With r2SCAN, we obtain for Hf2AlSn (P21/m) a reflectance (450 nm) of 44 %, a reflectance (550 nm) of 47 %, a reflectance (633 nm) of 50 % and a reflectance (650 nm) of 50 %.
Calculations on cubic Pb₂NdAl₃O₈ (Pn3̄m) with r2SCAN yield an electrons per atom (filled shells, Pb 6s) of 1.8, a band centre from the valence band top (filled shells, Pb 6s) of -5.41 eV, an electrons per atom (filled shells, Pb 6p) of 1.0, a band centre from the valence band top (filled shells, Pb 6p) of -2.22 eV, an electrons per atom (filled shells, Nd 5d) of 1.2 and a band centre from the valence band top (filled shells, Nd 5d) of -2.30 eV.
With r2SCAN, we obtain for monoclinic La₃Pd₂Sn₄ (C2/m) a nearest neighbours (Pd–Sn) of 2.61 Å, a nearest neighbours (La–Pd) of 3.27 Å and a nearest neighbours (La–Sn) of 3.39 Å.
Calculations on hexagonal Mg₁₄BiSb (P6̄m2) with r2SCAN yield a nearest neighbours (Mg–Mg) of 3.12 Å, a nearest neighbours (Mg–Bi) of 3.19 Å and a nearest neighbours (Mg–Sb) of 3.19 Å.
Calculations on tetragonal CaFe₄Ge₆ (I4̄2m) with r2SCAN yield a field gradient Vzz (Ca) of 3.06 ×10²¹ V/m², a field gradient's asymmetry (Ca) of 0.23, a quadrupole coupling size (Ca) of 3.02 MHz, a highest NQR line (Ca) of 0.644 MHz, a field gradient Vzz (Fe) of -3.54 ×10²¹ V/m² and a field gradient's asymmetry (Fe) of 0.71.
With r2SCAN+rVV10, we obtain for SrY6Te8 (Fm-3m) a field gradient Vzz (Sr) of 0.00 ×10²¹ V/m², a field gradient Vzz (Y) of -1.14 ×10²¹ V/m² and a field gradient's asymmetry (Y) of 0.66.
With r2SCAN+U, we obtain for rhombohedral Ca₂MnPuO₆ (R3̄) a field gradient Vzz (Ca) of 3.33 ×10²¹ V/m², a field gradient's asymmetry (Ca) of 0.00, a quadrupole coupling size (Ca) of 3.29 MHz, a highest NQR line (Ca) of 0.705 MHz, a field gradient Vzz (Mn) of -0.104 ×10²¹ V/m² and a field gradient's asymmetry (Mn) of 0.00.
Calculations on monoclinic Cs₂U₃(HPO₃)₄(PO₄)₂ (C2/m) with r2SCAN+U yield a volume of 15.8 Å³ per atom.
Calculations on monoclinic Sr₂RhGa₂ (C2/m) with r2SCAN yield an electrons per atom (filled shells, Rh 4d) of 8.6, a band centre from the Fermi level (filled shells, Rh 4d) of -2.22 eV, an electrons per atom (filled shells, Ga 4s) of 1.5, a band centre from the Fermi level (filled shells, Ga 4s) of -6.12 eV, an electrons per atom (filled shells, Ga 4p) of 2.5 and a band centre from the Fermi level (filled shells, Ga 4p) of -1.87 eV.
With r2SCAN shifted to the HSE06 gap, we obtain for YOS (Cmce) a theoretical onset above band gap of 0.98 eV, an onset of direct absorption at 10 per μm of 4.46 eV, a direct absorption at 589 nm of 0.00 per μm and an efficiency of an ideal solar cell 0.5 μm thick by direct absorption of 2.0 %.
With r2SCAN, we obtain for monoclinic CrFeGe₂ (P2₁) an elastic constant (C11) of 266 GPa, an elastic constant (C12) of 86.1 GPa, an elastic constant (C13) of 96.5 GPa, an elastic constant (C22) of 271 GPa, an elastic constant (C23) of 86.8 GPa and an elastic constant (C33) of 261 GPa.
Calculations on orthorhombic K₂ZnPo₂ (Ibam) with r2SCAN shifted to the HSE06 gap+SOC yield a refractive index at 589 nm (along a) of 2.77, a refractive index at 589 nm (along b) of 2.88 and a refractive index at 589 nm (along c) of 3.06.